Simulation summary

1. Pb4SSeTe2 (space group Pmm2), +0.8% biaxial strain in the (001) plane: PET-MAD-S 1.6 (machine-learned potential) average volume per atom 32.0 Å^3/atom
2. NbPbBa2O6 (space group P4/mmm): PBEsol average volume per atom 15.4 Å^3/atom